DFT results

- Mn on free-standing graphene with a 21.8° tilt GB (5-7 defects), at the relaxed adatom position: r²SCAN+rVV10 net atomic charge of Mn from Bader analysis 0.67 e, distance of closest approach between Mn and C atoms 2.38 Å